Calculated properties

DFT (PBEsol) gives CoCu (space group Pm-3m) (at 10 GPa) a density of states within about 0.2 eV of the Fermi level of 0.792 states/eV per atom, a mean Fermi velocity of 3.454 10⁵ m/s, a spin polarisation near the Fermi level of -71.28 %, a largest spin moment on one atom of 1.368 μB and an enthalpy relative to the P-3m1 structure of 222.7 meV/atom.
DFT (r2SCAN) gives HfTiSiGe (space group No. 11) (biaxially strained by +0.8% in the (001) plane) a density of states within about 0.2 eV of the Fermi level of 0.367 states/eV per atom, an energy relative to the unstrained cell of 1.647 meV/atom and a mean in-plane stress, positive in tension of 2.033 GPa.
DFT (PBEsol) predicts that Pb3SiO (space group No. 221) has a density of states within about 0.2 eV of the Fermi level of 0.223 states/eV per atom.
DFT (PBEsol) gives Mn6ZnGeN2 (space group No. 123) a density of states within about 0.2 eV of the Fermi level of 0.700 states/eV per atom, a spin polarisation near the Fermi level of -24.51 %, a largest spin moment on one atom of 1.506 μB, a magnetocrystalline anisotropy (positive for an easy axis) of -0.041 meV/atom, a magnetocrystalline anisotropy per volume (positive for an easy axis) of -0.642 MJ/m³ and an orbital moment of the most magnetic element of 0.019 μB.
DFT (r2SCAN) predicts that CoSi2 (space group No. 12) has a density of states within about 0.2 eV of the Fermi level of 0.385 states/eV per atom, a shear modulus (Hill average) of 80.90 GPa, a Young's modulus (Hill average) of 210.1 GPa, a Poisson's ratio (Hill average) of 0.299, a longitudinal speed of sound in a polycrystal of 7.415 km/s and a transverse speed of sound in a polycrystal of 3.973 km/s. Experimentally, CoSi2 (Fm-3m) has a Young's modulus of 160 GPa.
hybrid DFT (HSE06) predicts that NiRuGe2 (space group No. 11) has a density of states within about 0.2 eV of the Fermi level of 0.269 states/eV per atom.
r2SCAN-L predicts that Pt5InGe (space group No. 123) (biaxially strained by +0.75% in the (001) plane) has a density of states within about 0.2 eV of the Fermi level of 0.482 states/eV per atom.
DFT (LDA) predicts that MoIr (space group No. 166) has a density of states within about 0.2 eV of the Fermi level of 0.802 states/eV per atom, a mean Fermi velocity of 6.474 10⁵ m/s and an energy relative to the Pmma structure of 218.5 meV/atom.
r2SCAN+rVV10 gives CuRuBr6 (space group C2/m) a density of states within about 0.2 eV of the Fermi level of 0.508 states/eV per atom, a spin polarisation near the Fermi level of 2.29 % and a largest spin moment on one atom of 1.369 μB.
DFT (r2SCAN) predicts that TlRhCrO6 (space group No. 149) (remark: doubtful) has a density of states within about 0.2 eV of the Fermi level of 0.419 states/eV per atom and a largest spin moment on one atom of 1.982 μB.
HISS predicts that MoNiAg2Al6 (space group Amm2) has a density of states within about 0.2 eV of the Fermi level of 0.159 states/eV per atom.
TPSS predicts that Ti3Ru (space group No. 71) has a density of states within about 0.2 eV of the Fermi level of 1.087 states/eV per atom and a mean Fermi velocity of 2.604 10⁵ m/s.
DFT (r2SCAN) predicts that Cs3O4F (space group I4/mmm) (at 8 GPa) has a density of states within about 0.2 eV of the Fermi level of 1.006 states/eV per atom.
HSE03 predicts that Sc2Sn (space group No. 129) has a density of states within about 0.2 eV of the Fermi level of 0.381 states/eV per atom.
DFT (r2SCAN) predicts that Mn4Pd3Ni (space group No. 139) has a density of states within about 0.2 eV of the Fermi level of 0.317 states/eV per atom, a spin polarisation near the Fermi level of -7.74 %, a largest spin moment on one atom of 4.139 μB and an orbital moment of the most magnetic element of 0.011 μB.
DFT (PBEsol) predicts that Nb2Pt7 (space group No. 12) (remark: doubtful: it relaxed to a cell whose proportions differ from the given one's by over 8%) has a density of states within about 0.2 eV of the Fermi level of 0.808 states/eV per atom.